Compound	Symmetry	Functional	Result
ZnGd2O4	C2/m, #12	r2SCAN meta-GGA	1D u_rms(Gd) at 298 K 0.070 Å; 1D u_rms(Zn) at 298 K 0.128 Å; 1D u_rms(O) at 298 K 0.084 Å
trigermanium tetranitride (Ge3N4)	P31c, #159	r2SCAN meta-GGA	1D u_rms(Ge) at 298 K 0.055 Å; 1D u_rms(N) at 298 K 0.071 Å
Au2Mn	I4/mmm, #139	r2SCAN meta-GGA	1D u_rms(Mn) at 298 K 0.093 Å; 1D u_rms(Au) at 298 K 0.098 Å
Ga6PdLa	P4/mmm, #123	r2SCAN meta-GGA	1D u_rms(La) at 298 K 0.093 Å; 1D u_rms(Pd) at 298 K 0.092 Å; 1D u_rms(Ga) at 298 K 0.099 Å
BaZn(CO3)F2	P63/m	r2SCAN meta-GGA	1D u_rms(Ba) at 298 K 0.095 Å; 1D u_rms(Zn) at 298 K 0.090 Å; 1D u_rms(C) at 298 K 0.084 Å; 1D u_rms(O) at 298 K 0.101 Å; 1D u_rms(F) at 298 K 0.120 Å
antiperovskite Ca3SbN	-	r2SCAN meta-GGA	1D u_rms(Ca) at 298 K 0.095 Å; 1D u_rms(Sb) at 298 K 0.087 Å; 1D u_rms(N) at 298 K 0.079 Å
FeVO4	Cmcm	r2SCAN+U	1D u_rms(Fe) at 298 K 0.074 Å; 1D u_rms(V) at 298 K 0.066 Å; 1D u_rms(O) at 298 K 0.085 Å
Rb3VO8C	Cm, #8	r2SCAN meta-GGA	1D u_rms(Rb) at 298 K 0.151 Å; 1D u_rms(V) at 298 K 0.118 Å; 1D u_rms(C) at 298 K 0.124 Å; 1D u_rms(O) at 298 K 0.148 Å
KNiAl2(PO4)3·2H2O	C2/c, #15	r2SCAN+U	1D u_rms(K) at 298 K 0.201 Å; 1D u_rms(Ni) at 298 K 0.082 Å; 1D u_rms(Al) at 298 K 0.069 Å; 1D u_rms(H) at 298 K 0.170 Å; 1D u_rms(P) at 298 K 0.071 Å; 1D u_rms(O) at 298 K 0.098 Å
V3B2	P4/mbm, #127	r2SCAN meta-GGA	1D u_rms(V) at 298 K 0.047 Å; 1D u_rms(B) at 298 K 0.060 Å
BeCu2SiSe4	I-42m, #121	r2SCAN meta-GGA	1D u_rms(Cu) at 298 K 0.119 Å; 1D u_rms(Be) at 298 K 0.105 Å; 1D u_rms(Si) at 298 K 0.085 Å; 1D u_rms(Se) at 298 K 0.089 Å
YCuSe2	P3m1	r2SCAN meta-GGA	1D u_rms(Y) at 298 K 0.093 Å; 1D u_rms(Cu) at 298 K 0.122 Å; 1D u_rms(Se) at 298 K 0.091 Å